1. ordered ScAgCuIn0.5Ga0.5 (P-4m2, no. 115), 2/2 superlattice: HSE06 calculated band gap 0.00 eV
2. Co4CuAg (P4/mmm, no. 123), 1/1 superlattice: AM05 calculated band gap 0.00 eV
3. Ti3Mn3O (P-31m, no. 162), 2/2 superlattice: GAM calculated band gap 0.00 eV
4. ordered Li0.5Na0.5Ta0.5Nb0.5Se3 (Cm, no. 8), 1/1 superlattice: PBEsol calculated band gap 0.67 eV
5. OsRuAl4 (P21/c), 2 + 2 superlattice: TASK calculated band gap 0.00 eV
6. rhodium silicide (Pnma, no. 62): SG4 calculated band gap 0.00 eV
7. ordered Sc0.5Al0.25Ga0.25N (Pm, no. 6), 2/2 superlattice: HSE06 calculated band gap 3.83 eV
8. TiWMoCo (Imm2): PBEsol calculated band gap 0.00 eV